Calculated properties

orthorhombic NbMnFe [No. 74], -1% uniaxial strain along [100] | r²SCAN | V/N: 12.6 Å3/atom
monoclinic C₆H₄ClNO [No. 4], +2% biaxial strain in the (100) plane | DD-r2SCANH | computed minimum direct energy gap: 3.605 eV